{"compound": "dimerized Si(100)-(2×1) with one terminal Si-F bond per dimer atom", "system": "etch step (*Si)2(*SiF)SiF + HF(g) → (*Si)2SiF2 + *SiHF (HF breaking the Si-Si dimer bond; biaxially strained by +2%), 1.23 nm² surface cell", "method": "rev-vdW-DF2//r²SCAN+rVV10", "remark": "not checked against measurements", "initial-state adsorption energy E_ad (negative for binding) [eV]": -0.26, "product energy relative to the separated reactants [eV]": -1.55}
{"compound": "amorphous SiO2 with 4.1 OH per nm²", "system": "etch step (*O)2Si(OH)2 + H2O(g) → (*O)Si(OH)3 + *OH (H2O breaking the Si-O back bond, with a neighbouring group of the surface as the proton's relay), at a site where one Si atom starts bonded to O at 1.60, O at 1.63, O at 1.64, O at 1.64 Å, 1.45 nm² cell", "method": "rev-vdW-DF2//r²SCAN+rVV10", "remark": "not checked against measurements; one patch of a glass that a learned potential made; one site of one small amorphous model; the surface is metastable, as it has a lower form", "binding energy of the reactant on the surface before reaction (negative if bound) [eV]": -0.64, "reaction energy relative to the separated reactants [eV]": -0.14, "reaction energy relative to the separated reactants, at the most favorable site found [eV]": -0.49}